Calculated properties

crystal; space group; functional; mean atomic volume [Å³/atom]
ordered Cd0.2Zn0.8Te; I-4m2, no. 119; MACE-MPA-0 (machine-learned potential); 31.1